r2SCAN on HSE06 geometries run on monoclinic Ga2O3, Zr on the Ga site complexed with Be on the Ga site (Zr_Ga–Be_Ga), charge +1, spin 1/2, on the Ga site with 4 O at a mean 1.84 Å and the Ga site with 6 O at a mean 2.00 Å, about C1 symmetry, nucleus: Ga with 6 O at 1.91 to 2.11 Å, 2.11 Å from the atom with the most spin (remark: the isotropic part lacks core polarization; in a test radical the isotropic part was over 25% off the all-electron value) finished: gallium-69 contact hyperfine constant = -46.3 MHz, ⁶⁹Ga anisotropic hyperfine parameter b (A∥ = a + 2b) = -1.11 MHz
r2SCAN on HSE06 geometries run on wurtzite GaN (P63mc), In on Ga's site next to a vacancy of N, charge +2, spin 1/2, about Cs symmetry, nucleus: Ga with 3 N at 1.88 to 1.89 Å, 3.32 Å from the atom with the most spin, mean of 2 alike (remark: rough, as it's sensitive to the k-mesh; the isotropic part lacks core polarization; in a test radical the isotropic part was over 25% off the all-electron value) finished: gallium-69 contact hyperfine constant = -12.4 MHz, ⁶⁹Ga anisotropic hyperfine parameter b (A∥ = a + 2b) = 19.8 MHz
DD-PBE0 on HSE06 geometries run on zinc blende GaP, vacancy on the P sublattice complexed with Si on the Ga site (V_P–Si_Ga), charge -1, spin 1/2, about C1 symmetry, nucleus: Ga with 4 P at 2.36 to 2.37 Å, 3.99 Å from the atom with the most spin (remark: a lower, rearranged state exists; the isotropic part lacks core polarization) finished: gallium-69 contact hyperfine constant = 126 MHz, ⁶⁹Ga anisotropic hyperfine parameter b (A∥ = a + 2b) = 6.05 MHz
r2SCAN on HSE06 geometries run on zinc blende GaAs (F-43m, no. 216), Na on the Ga site (Na_Ga), charge -1, spin 1/2, about C3v symmetry, nucleus: Ga with 4 As at 2.44 to 2.46 Å, 2.44 Å from the atom with the most spin, mean of 3 alike (remark: the isotropic part lacks core polarization; in a test radical the isotropic part was over 25% off the all-electron value) finished: gallium-69 contact hyperfine constant = -36.7 MHz, ⁶⁹Ga anisotropic hyperfine parameter b (A∥ = a + 2b) = -2.36 MHz